DFT results

compound  symmetry  case  method  remark  result
rhombohedral Rb2CaHf3O8  R-3m  -  r²SCAN  -  magnetic moment 0.0 μB/atom
cubic Ca3Sc2Ti3O12  Ia-3d  -  r²SCAN  without LO-TO splitting  ω_max(Γ) 851 cm^-1
tetragonal Cs4BaI6  P4/mmm  -  r²SCAN+rVV10  -  static ε_r 8
tetragonal Sc2UO5F2  P4/mmm  -  r²SCAN  -  magnetic moment 0.0 μB/atom
Hg2Zn2(SO4)3  C2/c  no spin  r²SCAN+rVV10  -  mean atomic volume 13 Å³ per atom
CsGaS2-mC16  C2/c  -  HSE06  -  calculated bandgap energy 4.4 eV
tetragonal SiS2  I-42d  -  HSE06  -  calculated E_g^dir 4.33 eV
YSCl  Pmmn  -  r²SCAN+rVV10  -  crystal density 3.27 g/cm3; formation energy ΔE_cp relative to the most competing phases 13 meV atom⁻¹; cohesive energy of the solid 5.46 eV/atom
trigonal CuTh3PO5  P3m1  -  r²SCAN  -  mean atomic volume 16 Å³ per atom
trigonal WB2Se2S2  P3m1  carriers: holes  PBEsol, with HSE06's band energies  -  ρ_acoustic/ρ_total for holes, to the nearest 5% 35 %; density of states effective mass m*_d of holes from HSE06 bands 1.04 m₀
tetragonal LaScSb  I4/mmm  -  r²SCAN  -  magnetic moment 0.6 μB/atom
trigonal CaMg2Sb2  P-3m1  -  r²SCAN with independent particles and HSE06's gap, where absorption reaches 1 per μm  by direct transitions alone, 1.12 eV above the indirect gap  E(α = 1 μm⁻¹) 2.47 eV